DSH predicts that Rh substituting for In in wolframite-type InVO4 (P2/c) (1 in 4) has a calculated width of the largest electronic gap close to E<sub>F</sub> of 3.035 eV and a calculated E<sub>LUMO</sub> − E<sub>HOMO</sub> of 3.035 eV.
DFT-HSE06 gives Ru incorporated on the Te sublattice (Ru<sub>Te</sub>) in α-TeO<sub>2</sub> (P4<sub>1</sub>2<sub>1</sub>2, no. 92) (sublattice concentration 1/8) an a of 4.947 Å, a cell length c of 7.140 Å, a mean dopant–neighbour distance over the 4 closest atoms of 1.951 Å and a ΔV/V (per-atom volumes) of -5.269 %.
DFT-r2SCAN predicts that Mn incorporated on the B sublattice (Mn<sub>B</sub>) in chalcopyrite CuBS<sub>2</sub> (sublattice concentration 1/8) has an a of 5.010 Å, a cell length c of 9.328 Å, a mean dopant–neighbour distance over the 4 closest atoms of 2.273 Å and a ΔV/V (per-atom volumes) of 4.089 %.
DFT (LDA) gives the (100) surface of CaTl2Br4 (C2/m) (18.3 Å film) (remark: doubtful: it includes the strain energy of another functional's geometry) a γ<sub>surf</sub> of 0.12 J/m2.
PBEsol+SOC predicts that the (100) surface of Pu2Rh2In (P4/mbm) (3.7 Å film) has a γ<sub>surf</sub> of 1.50 J/m2.
DFT-PBEsol predicts that a neutral vacancy on the Ru sublattice (V<sub>Ru</sub>) in tetragonal RuNb<sub>3</sub> (P4/mmm, no. 123) (32-atom supercell, Ru-rich conditions) has an E<sub>form</sub> of 3.46 eV.
DFT-r2SCAN gives orthorhombic Au<sub>5</sub>Ta (Amm2, no. 38) (remark: without LO-TO splitting) an ω<sub>max</sub>(Γ) of 145 1/cm.
r2SCAN+rVV10 predicts that Ga incorporated on the Cd sublattice (Ga<sub>Cd</sub>) in orthorhombic CdBa<sub>2</sub>Se<sub>3</sub> (Pnma, no. 62) (sublattice concentration 1/8) (remark: doubtful) has a substitutional energy of 0.76 eV.
DFT-HSE06 gives As incorporated on the Si sublattice (As<sub>Si</sub>) in trigonal Ag<sub>3</sub>Y<sub>3</sub>Si<sub>2</sub>Ge (P31m, no. 157) (sublattice concentration 1/6) a density of states within about 0.4 eV of the Fermi energy of 0.151 states/eV per atom.
SevenNet-l3i5+D3(BJ) (machine-learned potential) gives C incorporated on the N sublattice (C<sub>N</sub>) (site 1 of 2) in orthorhombic CaSiN<sub>2</sub> (Pna2<sub>1</sub>, no. 33) (sublattice concentration 1/16) a substitutional energy of 3.48 eV.
DFT-r2SCAN predicts that the (010) surface of orthorhombic Pt<sub>3</sub>CoFe<sub>2</sub> (Cmmm, no. 65) (t<sub>film</sub> = 11.4 Å) has a WF of 4.84 eV.
DFT-HSE06 gives a neutral vacancy on the Ta sublattice (V<sub>Ta</sub>) in tetragonal PtRu<sub>2</sub>Ta (P4/mmm, no. 123) (32-atom supercell, referenced to the pure elements) (remark: doubtful: it includes the strain energy of another functional's geometry) an E<sub>form</sub> of 6.28 eV.
DFT-HSE06 gives monoclinic ZnSr<sub>2</sub>PAs (P2<sub>1</sub>/m, no. 11) a calculated band gap E<sub>g</sub> of 1.15 eV.
r2SCAN+rVV10 predicts that a neutral vacancy on the Mo sublattice (V<sub>Mo</sub>) in hexagonal TiMoTe<sub>4</sub> (P-6m2, no. 187) (24 atoms/cell) has a density of states within about 0.4 eV of the Fermi energy of 0.596 states/eV per atom.
vdW-DF3-opt2 predicts that the (100) surface of orthorhombic Zr<sub>3</sub>CP (Cmcm, no. 63) (t<sub>film</sub> = 3.4 Å) has a density of states within about 0.2 eV of the Fermi energy of 1.099 states/eV per atom.
DFT-r2SCAN predicts that Ti substituting for Hf in HfCoGe2 (P4/nmm) (1 in 8) has a substitutional energy of 0.40 eV.
DFT-r2SCAN predicts that neutral Ni on the Rh site (Ni<sub>Rh</sub>) (next to 8 Ni and 4 Rh) in tetragonal Ni<sub>2</sub>Rh<sub>3</sub> (I4/mmm, no. 139) (25-atom supercell, Ni-rich conditions) has an E<sub>form</sub> of -0.35 eV.
r2SCAN+SOC predicts that monoclinic Al<sub>3</sub>TiTa<sub>11</sub>C<sub>9</sub> (Cm, no. 8) (dopants far apart) (remark: doubtful: it includes the strain energy of another functional's geometry) has an E<sub>int</sub> of the pair (< 0 for attraction) of 0.291 eV.
DFT-r2SCAN gives InGa5P2As4 (Pmm2) an a of 4.000 Å, a b of 4.000 Å and a cell length c of 17.07 Å.
DFT-PBEsol predicts that Ni incorporated on the Pt sublattice (Ni<sub>Pt</sub>) in orthorhombic Pd<sub>6</sub>Pt<sub>2</sub>V (Fmmm, no. 69) (sublattice concentration 1/6) has a substitutional energy of 0.30 eV.
PET-OMat-S (machine-learned potential) predicts that Zn substituting for Co (site 1 of 2) in C14 TaCo2 (P63/mmc) (1 in 24) has a substitutional energy of 0.32 eV.
DFT-r2SCAN gives the (101) surface of Sc6C2Bi3 (I4/mmm) (8.7 Å film) a WF of 3.18 eV.
r2SCAN+D3(BJ) gives a two-dimensional crystal of monoclinic PtSn<sub>2</sub>HfSe<sub>8</sub> (Cm, no. 8) (1 monolayer) a calculated E<sub>g</sub>^dir of 1.340 eV.
WC gives Sc6RuTe2 (P-62m) a density of states within about 0.4 eV of the Fermi energy of 0.996 states/eV per atom.